crystal & space group & theory & net spin moment [μB/atom] \\
\hline
IrTeI & P4$_2$/mmc & r²SCAN+rVV10 & 0.0 \\
Lu2NiGe3 & P6/mmm & r²SCAN & 0.0 \\